{"compound": "BH2 adsorbed on Mo(110) precovered with 2.9 (CH3)3CN per nm²", "system": "1.75 nm² cell", "method": "r²SCAN+rVV10//rev-vdW-DF2", "remark": "the same calculation in rev-vdW-DF2 missed its lab check on clean surfaces; the clean surface's cell may differ in width", "change in adsorption energy from the clean surface (positive if weaker) [eV]": 0.08}
{"compound": "H/Ru(0001) (EtCp precoverage 1.9 nm⁻²)", "system": "slab cell with a surface area of 1.59 nm²", "method": "RPBE//rev-vdW-DF2", "remark": "the same calculation in rev-vdW-DF2 missed its lab check on clean surfaces; the clean surface's cell may differ in width", "change in adsorption energy from the clean surface (positive if weaker) [eV]": 0.03}
{"compound": "HCHO on Ir(111) with 3.9 preadsorbed CH per nm²", "system": "slab cell with a surface area of 1.03 nm²", "method": "optB88-vdW//rev-vdW-DF2", "remark": "the same calculation in rev-vdW-DF2 missed its lab check on clean surfaces; an adsorbed state may be short-lived", "change in adsorption energy from the clean surface (positive if weaker) [eV]": 0.20}
{"compound": "HCO adsorbed on Rh(111) with an O precoverage of 7.9 nm⁻²", "system": "slab cell with a surface area of 1.01 nm²", "method": "RPBE//rev-vdW-DF2", "remark": "the same calculation in rev-vdW-DF2 missed its lab check on clean surfaces; the layer rearranges into a higher form than its reference, and a lower one may exist; an adsorbed state may be short-lived; the search may have missed a lower arrangement of the layer", "change in adsorption energy from the clean surface (positive if weaker) [eV]": 0.94}
{"compound": "Cu(hfac)2 adsorbed on Al-terminated θ-CuAl2(001) precovered with 3.8 C2H5 per nm²", "system": "1.83 nm² cell, hfac: hexafluoroacetylacetonate", "method": "RPBE//rev-vdW-DF2", "remark": "the same calculation in rev-vdW-DF2 missed its lab check on clean surfaces; the surface itself rearranges; it may split as it lands", "change in adsorption energy from the clean surface (positive if weaker) [eV]": 4.09}
{"compound": "Ni(iPr-amd)2 adsorbed on Al/Ni-terminated NiAl(110) precovered with 8.5 H per nm²", "system": "1.64 nm² cell, iPr-amd: N,N'-diisopropylacetamidinate", "method": "r²SCAN+rVV10//rev-vdW-DF2", "remark": "the same calculation in rev-vdW-DF2 missed its lab check on clean surfaces; it binds differently on the clean surface", "change in adsorption energy from the clean surface (positive if weaker) [eV]": 1.10}
{"compound": "Al(CH₃)₃ adsorbed on the Cl-precovered (8.6 nm⁻²), Al/Sc-terminated Al₃Sc(111) surface", "system": "slab cell with a surface area of 1.16 nm²", "method": "rev-vdW-DF2", "remark": "this method missed its lab check on clean surfaces; it binds differently on the clean surface", "change in adsorption energy from the clean surface (positive if weaker) [eV]": 0.53}
{"compound": "H2 adsorbed on Si-terminated CoSi2(111) precovered with 2.0 Co(Cp) per nm²", "system": "1.49 nm² cell", "method": "rev-vdW-DF2", "remark": "this method missed its lab check on clean surfaces; the clean surface's cell may differ in width", "change in adsorption energy from the clean surface (positive if weaker) [eV]": -0.05}
{"compound": "SiH2I2 adsorbed on Si-terminated PtSi(011) (axes b < a < c) precovered with 6.3 Cl per nm²", "system": "1.58 nm² cell", "method": "optB88-vdW//rev-vdW-DF2", "remark": "the same calculation in rev-vdW-DF2 missed its lab check on clean surfaces; the surface itself rearranges; it binds differently on the clean surface", "change in adsorption energy from the clean surface (positive if weaker) [eV]": 0.19}
{"compound": "Ru(dmbd)(CO)3 adsorbed on Al-terminated RuAl(100) precovered with 4.3 C2H5 per nm²", "system": "1.61 nm² cell, dmbd: 2,3-dimethylbutadiene", "method": "RPBE//rev-vdW-DF2", "remark": "the same calculation in rev-vdW-DF2 missed its lab check on clean surfaces; it binds differently on the clean surface", "change in adsorption energy from the clean surface (positive if weaker) [eV]": 0.15}
{"compound": "Si₃H₈(ads) on TiSi₂(111) (C54 phase, Si termination) with a precoverage of 8.8 Si/nm²", "system": "slab cell with a surface area of 1.36 nm²", "method": "optB88-vdW//rev-vdW-DF2", "remark": "the same calculation in rev-vdW-DF2 missed its lab check on clean surfaces; an adsorbed state may be short-lived; it may split as it lands; it binds differently on the clean surface", "change in adsorption energy from the clean surface (positive if weaker) [eV]": 0.08}
{"compound": "CO₂ adsorbed on (112)-oriented, Si-terminated tetragonal MoSi₂ after prior adsorption of 12.1 O atoms/nm²", "system": "slab cell with a surface area of 1.24 nm²", "method": "r²SCAN+rVV10//rev-vdW-DF2", "remark": "the same calculation in rev-vdW-DF2 missed its lab check on clean surfaces; the surface itself rearranges; the layer has a lower arrangement that the search missed; may include a further rebuilding of the surface; it binds differently on the clean surface", "change in adsorption energy from the clean surface (positive if weaker) [eV]": 0.55}
{"compound": "SiH3SiHSiH3 adsorbed on Ru/Si-terminated CsCl-type RuSi(110) precovered with 1.2 dmbd per nm²", "system": "1.7 nm² cell, dmbd: 2,3-dimethylbutadiene", "method": "r²SCAN+rVV10//rev-vdW-DF2", "remark": "the same calculation in rev-vdW-DF2 missed its lab check on clean surfaces; a bond is so stretched that an adsorbate may be little more than its pieces; an adsorbed state may be short-lived; the clean surface's cell may differ in width", "change in adsorption energy from the clean surface (positive if weaker) [eV]": 0.58}
{"compound": "AlH3(N(CH3)3) adsorbed on Al-terminated Al3Ta(110) precovered with 3.6 N(CH3)2 per nm²", "system": "slab cell with a surface area of 1.4 nm²", "method": "RPBE//rev-vdW-DF2", "remark": "the same calculation in rev-vdW-DF2 missed its lab check on clean surfaces; an adsorbed state may be short-lived; it binds differently on the clean surface", "change in adsorption energy from the clean surface (positive if weaker) [eV]": 1.09}
{"compound": "Co(tmeda)Cl adsorbed on Co/Si-terminated CoSi(100) precovered with 16.6 Si per nm²", "system": "1.56 nm² cell, tmeda: tetramethylethylenediamine", "method": "RPBE//rev-vdW-DF2", "remark": "the same calculation in rev-vdW-DF2 missed its lab check on clean surfaces; an adsorbed state may be short-lived; it binds differently on the clean surface", "change in adsorption energy from the clean surface (positive if weaker) [eV]": -0.29}